When CuBa2O2Br (R-3m) is calculated with r2SCAN+rVV10, the mass density is 4.85 g cm⁻³, the formation energy with respect to competing phases is -6 meV atom⁻¹ and the cohesive energy is 4.90 eV/atom.
We ran r²SCAN on Mn4FeGa (C2/m) (no spin) and found that its mass density is 8.80 g cm⁻³, its cohesive energy is 2.90 eV/atom and its DOS(EF) is 1.697 per eV per atom.
We ran r2SCAN+rVV10 on tristrontium aluminate (I4/mmm) and found that its mass density is 4.88 g cm⁻³, its formation energy with respect to competing phases is 26 meV atom⁻¹ and its cohesive energy is 6.00 eV/atom.
When InBiS2 (R-3m) is calculated with r²SCAN, the mass density is 6.13 g cm⁻³, the formation energy with respect to competing phases is 169 meV atom⁻¹, the cohesive energy is 3.05 eV/atom and the DOS(EF) is 0.00 per eV per atom.
We ran B3LYP on Si28C3P (I-43m) and found that its mass density is 2.42 g cm⁻³ and its formation energy with respect to competing phases is 226 meV atom⁻¹.
We ran r²SCAN on Ga2Li2GeS6 (Fdd2) and found that its mass density is 2.89 g cm⁻³, its formation energy with respect to competing phases is 33 meV atom⁻¹ and its cohesive energy is 3.71 eV/atom.
When LaAsTe (Pnma) is calculated with r²SCAN, the mass density is 6.54 g cm⁻³, the formation energy with respect to competing phases is -47 meV atom⁻¹ and the cohesive energy is 4.53 eV/atom.
We ran r²SCAN on V3TiC2 (Cm) (non-spin-polarized) and found that its mass density is 5.52 g cm⁻³, its cohesive energy is 6.23 eV/atom and its DOS(EF) is 0.688 per eV per atom.
When SnPd2As (P21/c) is calculated with r²SCAN, the mass density is 9.17 g cm⁻³, the formation energy with respect to competing phases is 47 meV atom⁻¹, the cohesive energy is 3.99 eV/atom and the DOS(EF) is 0.39 per eV per atom.
When Ni3Co8 (C2/m) is calculated with r²SCAN, the mass density is 9.16 g cm⁻³, the formation energy with respect to competing phases is 22 meV atom⁻¹, the cohesive energy is 4.71 eV/atom and the DOS(EF) is 0.75 per eV per atom.
We ran r2SCAN+rVV10 on cesium fluoroborate (Pnma) and found that its mass density is 3.60 g cm⁻³, its formation energy with respect to competing phases is -229 meV atom⁻¹ and its cohesive energy is 5.06 eV/atom. Measurements on it find a density of 3.305 g/cm³ (barite type).
When Pt4CaSi2 (Pnma) is calculated with r²SCAN, the mass density is 12.61 g cm⁻³, the formation energy with respect to competing phases is 142 meV atom⁻¹, the cohesive energy is 5.71 eV/atom and the DOS(EF) is 0.23 per eV per atom.
When V2Nb2C3 (C2/m) is calculated with r²SCAN, the mass density is 6.73 g cm⁻³, the formation energy with respect to competing phases is 3 meV atom⁻¹, the cohesive energy is 7.08 eV/atom and the DOS(EF) is 0.50 per eV per atom.
When Zr5AsS4 (Immm) is calculated with r²SCAN, the mass density is 5.94 g cm⁻³, the formation energy with respect to competing phases is 260 meV atom⁻¹, the cohesive energy is 5.81 eV/atom and the DOS(EF) is 0.56 per eV per atom.
We ran r2SCAN+rVV10 on herzenbergite (stannous sulfide) and found that its mass density is 5.10 g cm⁻³, its formation energy with respect to competing phases is -87 meV atom⁻¹ and its cohesive energy is 3.79 eV/atom. In the lab, SnS (Pnma) shows a density of 5.08 g/cm³ (orthorhombic) and a cohesive energy of 682 kJ/mol (heats of formation).
We ran r2SCAN+rVV10 on magnesium silver antimonide (I-4c2) and found that its mass density is 6.36 g cm⁻³, its formation energy with respect to competing phases is 19 meV atom⁻¹ and its cohesive energy is 2.84 eV/atom.
We ran r²SCAN on InZn2PN4 (Pc) and found that its mass density is 5.97 g cm⁻³ and its cohesive energy is 3.93 eV/atom.
We ran r²SCAN on Ga2Ta3N (P4132) and found that its mass density is 13.60 g cm⁻³, its formation energy with respect to competing phases is 52 meV atom⁻¹, its cohesive energy is 6.34 eV/atom and its DOS(EF) is 0.26 per eV per atom.
When NiLaO3 (Pnma) is calculated with r²SCAN, the mass density is 7.23 g cm⁻³, the formation energy with respect to competing phases is -65 meV atom⁻¹, the cohesive energy is 5.91 eV/atom and the DOS(EF) is 0.11 per eV per atom. Experimentally, NiLaO3 (rhombohedral, R-3c) has a density of 7.219 g/cm³.
When C5N4 (R3c) is calculated with r2SCAN+rVV10, the mass density is 1.55 g cm⁻³, the formation energy with respect to competing phases is 760 meV atom⁻¹ and the cohesive energy is 5.68 eV/atom.
When Sn3InCa3 (C2/m) is calculated with r2SCAN+rVV10, the mass density is 4.85 g cm⁻³, the formation energy with respect to competing phases is 33 meV atom⁻¹, the cohesive energy is 3.47 eV/atom and the DOS(EF) is 0.40 per eV per atom.
We ran r²SCAN on GaCuTeS (Cc) and found that its mass density is 5.38 g cm⁻³, its formation energy with respect to competing phases is 40 meV atom⁻¹ and its cohesive energy is 3.48 eV/atom.
When YBO3 (Cmcm) is calculated with r2SCAN+rVV10, the mass density is 4.53 g cm⁻³, the formation energy with respect to competing phases is -75 meV atom⁻¹ and the cohesive energy is 7.23 eV/atom.
We ran r²SCAN on Zr2HfN4 (Cmcm) and found that its mass density is 8.14 g cm⁻³, its formation energy with respect to competing phases is 59 meV atom⁻¹ and its cohesive energy is 7.04 eV/atom.
We ran r2SCANh on Ca8In15AsO32 (R-3m) (no spin) and found that its mass density is 5.51 g cm⁻³.
We ran r2SCAN+rVV10 on Sr8Sb4OF2 (I4/mmm) and found that its mass density is 4.79 g cm⁻³, its formation energy with respect to competing phases is 17 meV atom⁻¹ and its cohesive energy is 4.22 eV/atom.
We ran r2SCAN+U on LaCuO3 (R-3c) and found that its mass density is 7.21 g cm⁻³ and its formation energy with respect to competing phases is 14 meV atom⁻¹.
We ran r2SCAN+rVV10 on CoSrGe3 (I4mm) and found that its mass density is 6.53 g cm⁻³, its formation energy with respect to competing phases is 30 meV atom⁻¹, its cohesive energy is 4.20 eV/atom and its DOS(EF) is 0.38 per eV per atom.
We ran r²SCAN on Sr2MgB2O6 (C2/m) and found that its mass density is 4.23 g cm⁻³, its formation energy with respect to competing phases is -27 meV atom⁻¹ and its cohesive energy is 6.21 eV/atom.
We ran r²SCAN on ScMg3Au2 (Pmc21) and found that its mass density is 7.18 g cm⁻³, its formation energy with respect to competing phases is 10 meV atom⁻¹, its cohesive energy is 3.24 eV/atom and its DOS(EF) is 0.51 per eV per atom.
When Zn3Pt4Mn (P4/mmm) is calculated with r²SCAN, the mass density is 14.94 g cm⁻³, the formation energy with respect to competing phases is 7 meV atom⁻¹, the cohesive energy is 4.45 eV/atom and the DOS(EF) is 0.20 per eV per atom.
We ran r²SCAN on CuY2Ge (Amm2) and found that its mass density is 5.77 g cm⁻³, its formation energy with respect to competing phases is 37 meV atom⁻¹, its cohesive energy is 4.66 eV/atom and its DOS(EF) is 0.50 per eV per atom.